DFT results

formula & symmetry & case & theory & remark & result \\
\hline
ordered Hg$_{0.75}$Zn$_{0.25}$Se$_{0.5}$Te$_{0.25}$S$_{0.25}$ & Pm & (001) in-plane biaxial strain of +2% & Stillinger-Weber (force field) & - & total energy per atom referenced to zero strain 6.185 meV/atom; average in-plane stress (σ$_{xx}$ + σ$_{yy}$)/2 (tensile > 0) 1.796 GPa \\
Bi$_2$RuFeO$_6$ & R3 & (0001) in-plane biaxial strain of +3% & GGA-PBE & doubtful: it includes the strain energy of another functional's geometry & total energy per atom referenced to zero strain 6.968 meV/atom \\